At the B3LYP-D4/C-PCM with 12 explicit outer waters level, [Mn(NO$_{3}$)(H$_{2}$O)$_{5}$]²⁺ in aqueous solution (octahedral, quintet, ligand bound by 1 O; ligand, in any protonation state: nitrate) shows an average Mn–O(ligand) bond length of 2.259 angstrom, an average Mn–OH₂ bond length of 2.003 angstrom, a number of H-bonds donated by the solute to the outer waters of 9 and a number of H-bonds accepted by the solute from the outer waters of 1.